Calculations on a Ga atom (neighbours O at 1.78, 1.79 and 1.89 Å; nearest metal Zn at 2.73 Å; 1.83 Å from the defect) at an O vacancy holding one H (charge 0; as H on metal; the missing O was bonded to 1 In and 2 Ga; nearest metals In at 1.5 Å, Ga at 1.8 Å, Zn at 2.3 Å, Ga at 2.8 Å and Zn at 3.7 Å) in a-In–Ga–Zn–O with cation ratio In:Ga:Zn = 1:2:1 with LAK on r²SCAN geometries (remark: a learned potential made the glass; this form is never the stable one in HSE06) yield a net s spin on the atom (in its PAW sphere) of 0.025 electrons, a net p spin on the atom (in its PAW sphere) of 0.063 electrons and a net d spin on the atom (in its PAW sphere) of 0.017 electrons.
Calculations on the gas-phase dissociative ionization e⁻ + HfCl4(py) → HfCl3(py) + Cl⁺ + 2 e⁻ (py: pyridine) with ωB97M-V//ωB97X-D3(BJ) (remark: not checked against measurements) yield a thermochemical threshold energy at 0 K of 17.78 eV.
Calculations on Sr3Ti2O7 (Ruddlesden-Popper) ((001) film clamped to the lattice of SrMoO3, space group Fmm2, the ideal Ruddlesden-Popper cell's axes a ≤ b) with PBEsol on r²SCAN+rVV10 geometries (remark: not checked against measurements; functionals give different space groups) yield a mean Born effective charge of Sr along a of 2.44 e, a mean Born effective charge of Sr along b of 2.44 e, a mean Born effective charge of Sr along c of 2.69 e, a mean Born effective charge of Ti along a of 6.60 e, a mean Born effective charge of Ti along b of 6.60 e and a mean Born effective charge of Ti along c of 5.94 e.
With HSE06 on r²SCAN geometries, we obtain for a Zn atom (bonded to 4 O and 1 H; to 5 O without the defect; 1.70 Å from the defect) at interstitial H (charge -1; as H on metal; nearest metals Zn at 1.6 Å, Zn at 1.7 Å, In at 3.2 Å, In at 3.4 Å and Zn at 3.4 Å) in amorphous InGaZnO4 of low density (5.53 g/cm³) (remark: such values missed their lab check; a learned potential made the glass; usually not the lowest form at this charge) a quadrupole coupling C_Q of ⁶⁷Zn of 14.5 MHz.
Calculations on the dissociation of Al(Me-amd)Cl* into Al(Me-amd)* and Cl* on Al/Ir-terminated IrAl(110) (Me-amd: N,N'-dimethylacetamidinate) with harmonic transition-state theory on rev-vdW-DF2 (remark: this method missed its lab check on barriers) yield a log10 of the forward rate constant in s⁻¹ (200 °C) of 9.5, a log10 of the forward rate constant in s⁻¹ (300 °C) of 10.5, a log10 of the forward rate constant in s⁻¹ (400 °C) of 11.3 and a log10 of the backward rate constant in s⁻¹ (300 °C, per site at unit coverages) of 9.7.
With r²SCAN+rVV10, we obtain for the reaction [C7H5O]* + Hf(NMe2)4 → NMe2* + [C7H5O]Hf(NMe2)3* (Hf(NMe2)4 = tetrakis(dimethylamido)hafnium) at a full inhibitor layer of benzaldehyde (bound by benzaldehyde → C7H5O* + ½ H2; 2.5 per nm²), less one molecule per cell, on clean Ru(0001) (A = 1.57 nm² per cell) (remark: not checked against measurements; from a constrained structure, not a true saddle; the true top may be higher) a transition-state energy (relative to the separated reactants) of -0.94 eV.
Calculations on a Ga atom (bonded to 5 O; 3.78 Å from the defect) at an O vacancy holding one H (charge -1; as H on metal; the missing O was bonded to 3 In; nearest metals In at 1.8 Å, In at 2.0 Å, In at 2.5 Å, Zn at 2.6 Å and In at 3.6 Å) in amorphous In-Ga-Zn oxide (In:Ga:Zn = 3:1:1) with HSE06 on r²SCAN geometries (remark: such values missed their lab check; a learned potential made the glass; metals trap two of the electrons, and in HSE06 such forms are almost never as stable as charge +1) yield a quadrupole coupling C_Q of ⁷¹Ga of 15.5 MHz.
With r²SCAN, we obtain for V_O in a-In-Zn-O (In:Zn = 1:3) (E_F at the CBM, referenced to ½O2) (remark: a learned potential made the glass; not checked against measurements) a standard deviation over samples of the formation energy at the most stable site (charge +2) of 0.34 eV and a standard deviation over samples of the formation energy at the most stable site (charge 0) of 0.32 eV.
With r²SCAN+rVV10//rev-vdW-DF2, we obtain for MoO2Cl2(a) → MoO2Cl(a) + Cl(a) on the Mo(110) surface with a preadsorbed oxygen density of 10.7 atoms/nm² (in-plane cell area 1.12 nm²) (remark: the same calculation in rev-vdW-DF2 missed its lab check on clean surfaces' barriers; the layer has a lower arrangement that the search missed; the barrier may be far too high, as the path may not begin at the reactant's lowest pose; the layer rearranges into a higher form than its reference, and a lower one may exist; no saddle was found on the path) an energy of the proposed path's top relative to the gas-phase reactant of -2.36 eV and an energy of the proposed path's top less that on the clean surface, both relative to the gas of 2.69 eV.
With r²SCAN, we obtain for Sb on Si's site next to interstitial C in diamond cubic Si (Fd-3m) (charge +1, Cs symmetry, local vibrational mode: the highest of 3) a harmonic wavenumber of 986 cm-1, a harmonic wavenumber (64-site cell, one k-point) of 1006 cm-1, a harmonic wavenumber (¹³C in place of ¹²C at the defect's C) of 955 cm-1 and a harmonic wavenumber (³⁰Si in place of ²⁸Si at a Si 1.77 Å from the defect's C) of 983 cm-1.
With a collision-limit estimate on ωB97M(2)//PBE0-D3(BJ), we obtain for the gas-phase reaction [ZnCl(OH)]2 → 2 ZnCl(OH) (remark: not checked against measurements) a log10 of an upper bound on the high-pressure rate constant in s⁻¹ (200 °C) of -0.7, a log10 of an upper bound on the high-pressure rate constant in s⁻¹ (300 °C) of 2.6 and a log10 of an upper bound on the high-pressure rate constant in s⁻¹ (400 °C) of 4.9.
Calculations on the gas-phase dissociative ionization e⁻ + YCl2(NEtMe) → YCl(NEtMe)⁺ (rearranged) + Cl + 2 e⁻ with ωB97M-V//ωB97X-D3(BJ) (remark: not checked against measurements) yield a thermochemical threshold energy at 0 K of 10.95 eV.
With harmonic transition-state theory on optB88-vdW//rev-vdW-DF2, we obtain for Mo(NH)(OH)* dissociation to Mo(OH)N* and H* on the Mo/N termination of β-Mo2N(001) (remark: the same calculation in rev-vdW-DF2 missed its lab check on barriers) a log10 of the forward rate constant in s⁻¹ (200 °C) of 1.2, a log10 of the forward rate constant in s⁻¹ (300 °C) of 3.3, a log10 of the forward rate constant in s⁻¹ (400 °C) of 4.8 and a log10 of the backward rate constant in s⁻¹ (300 °C, per site at unit coverages) of 3.8.
With RPBE, we obtain for the Σ3 (112)[1-10] symmetric tilt grain boundary in rock-salt HfN (remark: not checked against measurements) a work of separation of 2.54 J/m².
With PBE0-D3(BJ)//ωB97X-D3(BJ), we obtain for gaseous In(allyl)3 (name: tris(allyl)indium) (remark: not checked against measurements) a vertical ionization energy of 7.49 eV, an adiabatic ionization energy of 6.89 eV, a vertical electron affinity of 0.23 eV, an adiabatic electron affinity of 1.06 eV and an anion vertical detachment energy of 1.54 eV.
Calculations on Zn in place of one Ti atom 4.2 Å below the Al-terminated γ-TiAl(110) surface (indices of the four-atom cell) with BEEF-vdW on rescaled rev-vdW-DF2 geometries (remark: the same calculation in rev-vdW-DF2 missed its lab check on pure metals) yield a substitution energy (Zn taken from solid Zn, Ti returned to solid Ti) of 0.41 eV.
Calculations on the gas-phase dissociative ionization e⁻ + Al(O)Me → AlMe + O⁺ + 2 e⁻ with PBE0-D3(BJ)//ωB97X-D3(BJ) (remark: not checked against measurements) yield a thermochemical threshold energy at 0 K of 18.88 eV.
With RPBE, we obtain for elemental tantalum (Ta) (Im-3m, cubic) (uniaxial deformation normal to the (111) planes, Poisson effect suppressed) a true tensile stress (at 1.2% tensile strain) of 3.29 GPa, a true tensile stress (at 3% tensile strain) of 7.87 GPa, a true tensile stress (at 6% tensile strain) of 14.3 GPa, a true tensile stress (at 9% tensile strain) of 19.1 GPa, a true tensile stress (at 12% tensile strain) of 22.1 GPa and a true tensile stress (at 15% tensile strain) of 24.0 GPa.
With DFT-LDA, we obtain for perovskite-type CaHfO3 (single-domain P21/m film, (001) orientation, biaxial strain of -2%, a ≤ b in pseudocubic notation, fixed cell at 0 K) (remark: not checked against measurements) a permittivity between fields of ±1 MV/cm (normal to the film) of 28.3, a polarization induced by 1 MV/cm (normal to the film) of 2.41 μC/cm² and an energy density stored at 1 MV/cm (normal to the film) of 1.21 J/cm³.
With r²SCAN+rVV10, we obtain for the reaction Mo(NtBu)2(NMe2)2 → C12H29MoN4* + H* (by C-H scission, with the H going to the surface's N; Mo(NtBu)2(NMe2)2 = bis(tert-butylimido)bis(dimethylamido)molybdenum) on bare TiN(100) (1.78 nm² cell) (remark: other bonds change too) a H-N distance at the transition state (a bond that the reaction forms) of 1.16 Å, a C-H distance at the transition state (a bond that the reaction breaks) of 1.62 Å and a lower bound on the transition state's imaginary frequency of 496 cm-1.
With HSE06 on r²SCAN+rVV10 geometries, we obtain for WSe2 (3 layers, stacking AbA/BaB/AbA) (atomic planes listed from the bottom, A/B/C for anions and a/b/c for cations) (remark: not checked against measurements) a mean electrostatic potential at layer 2's atoms minus layer 1's (from the bottom) of 7.4 mV and a mean electrostatic potential at layer 3's atoms minus layer 2's (from the bottom) of -7.4 mV.
With RPBE//rev-vdW-DF2, we obtain for H atom transfer from adsorbed CH3CH2CH2 to the Si-terminated Mo3Si(110) surface, leaving CH3CH2CH* an activation barrier from the adsorbed reactant of 0.96 eV.
Calculations on interstitial Mo in bixbyite In2O3 (Ia-3) with DD-RSH-CAM (remark: a lower state may be missing; this method missed its lab check on levels) yield an emission width at 300 K (electron capture at charge +5) of 0.69 eV.
Calculations on the reactant complex of the gas-phase abstraction Pt(CH3)2(cod) + H → Pt(cyclo[CH2CH2CHCHCH2CHCHCH])(CH3)2 + H2 (doublet; cod: 1,5-cyclooctadiene) with PBE0-D3(BJ)//ωB97X-D3(BJ) (remark: not checked against measurements) yield an enthalpy at 298 K relative to the separated reactants of -92.4 kJ/mol.
Calculations on wz-AlN:Ga,Lu with 12.5% Ga and 12.5% Lu as percentages of all cation sites (unstressed single-domain crystal, disorder represented by a single Al36Ga6Lu6N48 quasirandom cell) with r²SCAN+rVV10 (remark: this method missed its lab check) yield a piezoelectric constant d33 of 7.5 pm/V, a piezoelectric constant d31 of -3.1 pm/V, a piezoelectric constant d15 of -3.2 pm/V and a piezoelectric constant d33,f of a clamped film (along c) of 5.13 pm/V.
With r²SCAN, we obtain for a substitutional Ag impurity at the Si site (Ag_Si) in alpha-quartz silicon(IV) oxide (P3221, trigonal) (net charge -1 e) a Bader charge of O (one atom 4.0 Å from the defect's centre) of -1.62 e.
With RPBE//rev-vdW-DF2, we obtain for the reaction Ru(cyclo[CCHCHCHCH])(Cp)* → Ru(Cp)* + cyclo[CCHCHCHCH]* on Al-terminated RuAl(100) an activation barrier from the adsorbed reactant of 0.59 eV.
With PBEsol ΔSCF on r²SCAN geometries, we obtain for As on N's site next to O on N's site in wurtzite GaN (P63mc) (charge +1, atom: O with 4 Ga at 2.00 to 2.03 Å, part of the defect) (remark: such values missed their lab check) a core-level O 1s binding-energy shift (relative to O on N's site at charge +1) of -0.08 eV.
With r²SCAN, we obtain for a substitutional Zn impurity at the La site (Zn_La) in A-lanthanum sesquioxide (net charge -1 e) (remark: such values missed their lab check) an initial-state O 1s binding-energy shift from the perfect crystal (mean over 3 atoms 2.0 Å from the defect's centre) of 0.04 eV, an initial-state O 1s binding-energy shift from the perfect crystal (one atom 2.1 Å from the defect's centre) of -0.06 eV, an initial-state O 1s binding-energy shift from the perfect crystal (mean over 3 atoms 3.5 Å from the defect's centre) of -0.39 eV and an initial-state O 1s binding-energy shift from the perfect crystal (mean over 3 atoms 4.6 Å from the defect's centre) of -0.14 eV.
Calculations on the reaction Zr* + F* + CF3COOH(g) → Zr(CF3COO)* + HF(g) at a top Zr atom (originally bonded to 6 F) on β-ZrF4(100) (1.54 nm² cell) with RPBE//r²SCAN+rVV10 (remark: not checked against measurements) yield a reaction energy of the ligand's uptake of 0.47 eV.
Calculations on the gas-phase reaction Fe(iPr-fmd)2 → Fe(iPr-fmd) + iPr-fmd (iPr-fmd: N,N'-diisopropylformamidinato) with ωB97M-V//PBE0-D3(BJ) (remark: not checked against measurements; spin-contaminated; a ground state's spin is unsure) yield a bond dissociation enthalpy at 298 K of 422.9 kJ/mol, a Gibbs energy of reaction at 298 K and 1 bar of 363 kJ/mol, a Gibbs energy of reaction at 500 K and 1 bar of 319 kJ/mol and a Gibbs energy of reaction at 700 K and 1 bar of 275 kJ/mol.
Calculations on interstitial Na diffusion in cubic yttrium sesquioxide (path: the lowest for long-range travel, charge +1) with HSE (remark: a rival form or path lies close; not checked against measurements) yield a migration volume (positive if pressure raises the barrier) of 3.8 Å³, a slope of the migration barrier with tensile biaxial strain in the (001) plane (minimum over orientations) of -51 meV/%, a slope of the migration barrier with tensile biaxial strain in the (001) plane (maximum over orientations) of -15 meV/%, a slope of the migration barrier with tensile strain under uniaxial stress along [110] (minimum over orientations) of -61 meV/% and a slope of the migration barrier with tensile strain under uniaxial stress along [110] (maximum over orientations) of 38 meV/%.